Simulation summary

| Compound | Symmetry | Case | Method | Remark | Result |
|---|---|---|---|---|---|
| rhombohedral perovskite lanthanum aluminate | - | Znᵢ | DFT (r2SCAN) | the spin is unsure; a lower state may be missing | unpaired electrons (charge +2) 0.0; unpaired electrons (charge +1) 1; unpaired electrons (charge -1) 1; local moment on the Zn atom (charge +1, in its PAW sphere) 0.20 μB; local moment on the Zn atom (charge -1, in its PAW sphere) 0.11 μB |
| indium nitride | - | Cd_In | DFT (r2SCAN) | - | unpaired electrons (charge 0) 1; unpaired electrons (charge -1) 0.0 |
| indium aluminum phosphide (InAlP₂) | P4̄m2 | Pt_In | DFT (r2SCAN) | the spin is unsure | unpaired electrons (charge +2) 1; unpaired electrons (charge +1) 0.0; unpaired electrons (charge 0) 1; unpaired electrons (charge -2) 1; local moment on the Pt atom (charge +2, in its PAW sphere) 0.26 μB; local moment on the Pt atom (charge 0, in its PAW sphere) 0.28 μB |
| magnesium aluminate spinel | - | Cd_Mg | DFT (r2SCAN) | - | unpaired electrons (charge +1) 1; unpaired electrons (charge 0) 0.0 |
| Al₇BN₈ | Cm | Mn_Al, an ordered alloy, on the 4b site with 4 N neighbours at a mean 1.90 Å | DFT (r2SCAN) | - | unpaired electrons (charge +3) 1; unpaired electrons (charge +2) 2; unpaired electrons (charge +1) 3; unpaired electrons (charge 0) 4; unpaired electrons (charge -1) 5; unpaired electrons (charge -2) 4 |
| indium aluminum arsenide (InAl₃As₄) | P4̄3m | Pb_In, an ordered alloy | DFT (r2SCAN) | - | unpaired electrons (charge +1) 0.0; unpaired electrons (charge 0) 1; unpaired electrons (charge -1) 0.0; local moment on the Pb atom (charge 0, in its PAW sphere) 0.10 μB |
| Al₄Sb₃As | P4̄3m | Rh_Al, an ordered alloy | r2SCAN+rVV10 | the spin is unsure; a lower state may be missing | unpaired electrons (charge +1) 1; local moment on the Rh atom (charge +1, in its PAW sphere) 0.37 μB |
| luzonite-type Ga₃AlAs₄ | - | Rh_Al, an ordered alloy | DFT (r2SCAN) | the spin is unsure; a lower state may be missing | unpaired electrons (charge +1) 1; local moment on the Rh atom (charge +1, in its PAW sphere) 0.39 μB |